Calculated properties

r²SCAN predicts that O<sub>i</sub> diffusion in bulk 2H-WSe<sub>2</sub> (P6<sub>3</sub>/mmc) (q = 0) has an energy barrier for migration within the (0 0 1) plane of 1.85 eV and an upper bound on the 3D migration barrier of 2.55 eV.
r2SCAN with HSE06 band edges gives the Mg<sub>Ac</sub> defect in AcSF (P4/nmm) (remark: further charges may be stable) a number of unpaired electrons (q = 0) of 1 and a number of unpaired electrons (q = -1) of 0.00.